DFT results

Q: What does HSE06@PBE give for the (11-20) surface plane of ordered Hg0.25Zn0.75S [P3m1] (3.9 Å film)?
A: The E_vac − E_CBM is 3.33 eV.

Q: What does r²SCAN give for the (101) surface of NaGaTe2 [I4/mcm] (10.4 Å film)?
A: The E_vac − E_CBM is 3.97 eV.

Q: What does revPBE give for an isolated sheet of HfSSe [P3m1] (1 layer) (remark: doubtful)?
A: The E_vac − E_CBM is 4.96 eV.

Task: estimate the HSE06@PBE result for a (11-20) film of CdZnS2 (about 8 Å thick (on the ordered crystal's own axes)).
Answer: E_vac − E_CBM 3.66 eV

Q: What does HSEsol give for the (010) surface of Sc3AlN4 [C2/m] (7.7 Å film)?
A: The E_vac − E_CBM is 2.36 eV.

Q: What does HSE06@PBE give for the (110) surface plane of GeO2 [C222_1] (13.2 Å film)?
A: The E_vac − E_CBM is 5.91 eV.

Task: estimate the PBE+D3(BJ) result for an isolated sheet of BiSb5Te9 [Cm] (1 layer).
Answer: E_vac − E_CBM 4.19 eV

Task: estimate the vdW-DF2 result for a sheet of HfZr3S12.
Answer: E_vac − E_CBM 5.07 eV

Task: estimate the PBEsol result for the (11-20) surface plane of ordered AlAs0.2Sb0.8 [R3m] (8.6 Å film).
Answer: E_vac − E_CBM 4.27 eV

Task: estimate the LDA result for a sheet of alpha-SnO [P4/nmm] (4 layers).
Answer: E_vac − E_CBM 4.41 eV
In experiments on SnO (P4/nmm), the electron affinity is 3.8 eV (printed film about 4 nm thick, UPS).

Task: estimate the PW91 result for the (110) surface plane of zinc-blende CuBr (11.8 Å film) (remark: doubtful: the cells may differ in a second way, such as a distortion that only some of them made, so their differences needn't come from the stated change).
Answer: E_vac − E_CBM 4.00 eV

Task: estimate the r²SCAN result for an isolated sheet of alpha-PbO [P4/nmm] (1 layer).
Answer: E_vac − E_CBM 1.70 eV

Task: estimate the SCAN result for the (100) surface plane of PbSnSe2 [P4/nmm] (4.3 Å film).
Answer: E_vac − E_CBM 3.43 eV

Q: What does PBEsol give for a (10-10) film of InN (about 12 Å thick, with Al for the outermost In)?
A: The E_vac − E_CBM is 4.77 eV.

Q: What does PBE give for the (010) surface plane of TlAlPAs [Pm] (18.7 Å film)?
A: The E_vac − E_CBM is 4.40 eV.

Task: estimate the PBE+rVV10L result for the (001) surface plane of rock-salt TlBr [Fm-3m] (16.9 Å film).
Answer: E_vac − E_CBM 3.05 eV